Computed values

Formula & System & Functional & Remark & Result \\
\hline
reaction MoHCp(CO)3* → MoHCp(CO)2* + CO* on Mo(110) precovered with 11.4 H per nm² & 1.75 nm² cell & optB88-vdW//rev-vdW-DF2 & the same calculation in rev-vdW-DF2 missed its lab check on clean surfaces' barriers; the saddle has no imaginary mode on a rigid slab; DFT didn't follow the whole path; the saddle is mainly another motion than the bond's breaking & energy of the transition state relative to the gas-phase reactant -4.18 eV; energy of the transition state less that on the clean surface, both relative to the gas 1.03 eV \\
step (CH$_3$)$_3$CNH$_2$* → CH$_3$C(CH$_2$)(CH$_3$)NH$_2$* + H* on DMPD-precovered Ru(0001) (1.3 DMPD/nm²) & 1.59 nm² cell, dmpd: 2,4-dimethylpentadienyl & rev-vdW-DF2 & this method missed its lab check on clean surfaces' barriers; any barrier to entering the layer is left out & energy of the transition state relative to the gas-phase reactant -0.57 eV \\